According to SevenNet-l3i5+D3(BJ) (machine-learned potential), MoGaO$_4$F (P4/nmm, #129) has a wavenumber of the lowest-lying optical phonon at the Brillouin zone centre (negative if imaginary) of -62.89 cm-1.

According to r2SCAN, TiRh7 (Fm-3m) has an electronic density of states near the Fermi level (within about 0.4 eV) of 0.951 states/eV per atom.

At the r²SCAN+D3(BJ) level, an atomically thin sheet of WTa$_2$S$_5$Se (Cm, #8) (1 layer) shows an average nearest-neighbour interatomic distance of 2.440 Å, a thickness between the outermost atoms of 3.263 Å, an a-axis lattice constant of 5.728 Å and a b lattice parameter of 9.895 Å.

At the r2SCAN level, VSrSi$_2$O$_7$ (P2$_1$/m, #11) shows a theoretical widest DOS gap near the Fermi level E$_F$ of 1.982 eV and a theoretical HOMO-LUMO gap of 1.982 eV.

At the HSE12s level, the (10-10) surface of β-Cr2N (P-31m) (12.3 Å film) shows an E$_{vac}$ − E$_F$ of 4.49 eV. In the lab, Cr2N (P-31m) shows a work function of 3.45 eV (film, 298 K, ion-plasma coating on steel, glow-discharge cleaned, contact potential difference).

At the HSE06 level, RbICl (P-1) shows an a-axis lattice constant of 4.700 Å, a b lattice parameter of 4.702 Å and a c-axis length of 11.91 Å.

At the DD-RSH-CAM level, Be$_2$MgTe$_3$ (Cc, #9) shows a theoretical widest DOS gap near the Fermi level E$_F$ of 3.065 eV and a theoretical HOMO-LUMO gap of 3.065 eV.

According to PBEsol, the (110) surface of Mn2FeAs (F-43m) (10.0 Å film) (remark: doubtful) has a theoretical VBM–CBM gap of 0.00 eV.

According to PBEsol, Cu$_3$ZnO$_4$ (Pm$\bar{3}$m, #221) has a ΔE$_f$ of -0.73 eV/atom.

According to SOGGA, the point defect Al$_{Sn}$ (site 3 of 3) in Sn$_3$Bi$_2$As$_6$ (Cm, #8) (1 in 9) (remark: doubtful: it includes the strain energy of another functional's geometry) has a ΔE$_{sub}$ of 0.06 eV.

At the r2SCAN level, Pd$_{10}$IrZn$_5$ (Immm, #71) shows a volumetric mass density of 11.37 g/cm3, an average nearest-neighbour interatomic distance of 2.642 Å, an a-axis lattice constant of 7.122 Å, a b lattice parameter of 8.051 Å, a c-axis length of 8.067 Å and a mean nearest-neighbour (NN) distance of iridium for a coordination number of 12 of 2.746 Å.

At the HSE06 level, Al$_6$Pd$_4$Nb$_5$Hf (Amm2, #38) shows a theoretical VBM–CBM gap of 0.00 eV.